crystal	space group	theory	result
Ti3Mo2Co	P4/mmm	EAM (force field)	elastic constant C44 91.18 GPa; Poisson's ratio (Hill average) 0.308; longitudinal speed of sound in a polycrystal 5.957 km/s; transverse speed of sound in a polycrystal 3.136 km/s; elastic Debye temperature 415.6 K
PdPtSn2S8	P-1	PET-OMAD-S+D3(BJ) (machine-learned potential)	bulk modulus 60 GPa
C<sub>2</sub>MgN<sub>2</sub>S<sub>2</sub>	P2<sub>1</sub>/c, no. 14	OFR2	hole mass (harmonic mean over directions) 2.285 m_e
YScN2	C2/m	r2SCAN	energy of formation -2.01 eV/atom
ordered Hf<sub>0.5</sub>Zr<sub>0.5</sub>Ag	P4mm, no. 99	WC	volume 19.2 Å³/atom
ordered ZnS<sub>0.4</sub>Se<sub>0.6</sub>	I-4m2, no. 119	r2SCAN	lowest optical phonon at the zone centre (negative if imaginary) 56.87 cm⁻¹; mean lattice thermal conductivity at 300 K 14.87 W/(m K); lattice thermal conductivity across the c axis at 300 K 16.56 W/(m K); mean lattice thermal conductivity at 300 K with a single isotope of each element 15.53 W/(m K)
Ge<sub>2</sub>MoSi<sub>2</sub>Ti	F222, no. 22	PBEsol+DMFT	largest lasting moment of a d shell in the paramagnet 0.098 μB; largest instantaneous moment of a d shell 1.724 μB; mass enhancement of the quasiparticles 1.100
AgLuS<sub>3</sub>Sr	Cmcm, no. 63	HSE06	calculated band gap 2.73 eV